DFT results

| Crystal | System | Theory | Shortest bond from adsorbate C to surface Ir [Å] | Longest Ir-C bond length within the adsorbate [Å] | Longest C-C bond length within the adsorbate [Å] |
|---|---|---|---|---|---|
| Ir(cod)Cp adsorbed on Ir(211) precovered with 7.7 O per nm² | 1.82 nm² cell, cod: 1,5-cyclooctadiene | rev-vdW-DF2 | 2.26 | 2.40 | 1.54 |